Calculated properties

Within DD-PBE0, one N atom replacing one O atom in a-InGaZnO4 (threefold O site in the pristine host, with Ga at 1.89 Å, Zn at 1.95 Å and In at 2.12 Å) (remark: a learned potential made the glass; not checked against measurements, and a related check on crystals missed; one site in one model; includes a lasting rearrangement of the glass) is found to have a (+/-) charge transition level below the CBM of 1.33 eV and a (+/-) charge transition level above the VBM of 2.01 eV.